DFT results

| crystal | symmetry | theory | result |
|---|---|---|---|
| tetragonal ZrRh5P | P4/mmm | DFT (r2SCAN) | states at the Fermi level per eV per atom of its element (Zr 4d) 0.19; states at the Fermi level per eV per atom of its element (Rh 4d) 0.60; states at the Fermi level per eV per atom of its element (P 3p) 0.10 |
| orthorhombic Mg14MnBi | Amm2 | DFT (r2SCAN) | states at the Fermi level per eV per atom of its element (Mn 3d) 0.57; states at the Fermi level per eV per atom of its element (Bi 6s) 0.013; states at the Fermi level per eV per atom of its element (Bi 6p) 0.34 |
| tetragonal YTi2Si2 | I4/mmm | DFT (r2SCAN) | states at the Fermi level per eV per atom of its element (Y 4d) 0.32; states at the Fermi level per eV per atom of its element (Ti 3d) 0.50; states at the Fermi level per eV per atom of its element (Si 3p) 0.093 |
| tetragonal TaMn2Al5 | I4/mmm | DFT (r2SCAN) | states at the Fermi level per eV per atom of its element (Ta 5d) 0.93; states at the Fermi level per eV per atom of its element (Mn 3d) 0.84; states at the Fermi level per eV per atom of its element (Al 3p) 0.17 |